Simulation summary

Sc$_2$In$_3$Ga$_3$N$_8$ (Cm, No. 8), neutral missing nitrogen atom (VN) (site 1 of 8), periodic cell with 32 atoms by AM05 => calculated widest gap near the Fermi level 1.441 eV, calculated gap between filled and empty levels 0.000 eV
CuSiAsS (R3m, No. 160) by GGA-PBEsol => bulk modulus 87 GPa
La$_2$BiO$_2$ (I4/mmm, No. 139), niobium atom occupying a lanthanum lattice site (NbLa), x_Nb = 25% by MGGAC => density of states within about 0.4 eV of the Fermi level 0.393 states/eV per atom
CuZn$_2$WO$_6$ (P1, No. 1), neutral missing zinc atom (VZn) (5-fold site), periodic cell with 30 atoms by HSE => calculated gap between filled and empty levels 1.581 eV, net spin moment of the cell 1 μB, largest spin moment on one atom 0.766 μB
Sn4GeSSe9 (Cm) by optPBE-vdW => hole mass (harmonic mean over directions) 0.407 m_e
Hf$_3$Rh$_2$CuGaAl$_2$ (Cm, No. 8), germanium atom occupying an aluminum lattice site (GeAl), 1 out of 6 by r²SCAN => lattice constant a 7.172 Å, lattice constant b 12.37 Å, lattice constant c 3.341 Å, mean distance from the doped site to its 4 nearest neighbours 2.571 Å, change in volume per atom -0.007 %
Mg$_2$ZrIr$_3$(010) surface (Cmmm, No. 65), 20.1 Å thick film by LDA (remark: doubtful: it includes the strain energy of another functional's geometry) => surface energy 2.4 J/m²
CaHf$_5$Al$_2$N$_2$ (P1, No. 1), dopants close together by HSE (remark: doubtful: it includes the strain energy of another functional's geometry) => interaction energy of the pair (negative for attraction) -0.061 eV
GeSi$_2$ (I4$_1$/amd, No. 141) by HISS => calculated band gap 1.3 eV
CsPdO$_6$I(11$\bar{2}$0) surface (P312, No. 149), 10.3 Å thick film by GGA-PBEsol => ionization energy 5.9 eV
lead monoxide (P6$_3$mc, No. 186), isolated sheet, number of layers: 2 by rVV10 (remark: doubtful) => hole mass (harmonic mean over directions) 2.926 m_e
Ba$_6$Mg$_2$In (Fmmm, No. 69), neutral missing barium atom (VBa) (next to 9 Ba, 2 In and 2 Mg), periodic cell with 27 atoms by BEEF-vdW => density of states within about 0.4 eV of the Fermi level 1.173 states/eV per atom
Cu$_3$BiS$_4$ (I$\bar{4}$2m, No. 121), neutral hydrogen at an interstitial site (H$_{i}$), 32 atoms per supercell, pure elements as reference by r²SCAN => formation energy 0.2 eV
tetragonal scheelite BVO, silver atom occupying a bismuth lattice site (Ag$_{Bi}$), 1 out of 4 by r²SCAN => lattice constant a 5.057 Å, lattice constant c 12.15 Å, mean distance from the doped site to its 8 nearest neighbours 2.511 Å, change in volume per atom 1.555 %
Rh$_{12}$CoNi$_3$ (P4/mmm, No. 123) by rVV10 => density of states within about 0.4 eV of the Fermi level 1.450 states/eV per atom, spin polarisation near the Fermi level -4.95 %, largest spin moment on one atom 1.816 μB
GaAl4N5 (Immm), (001) surface, 7.2 Å film by HSE => ionization energy 5.2 eV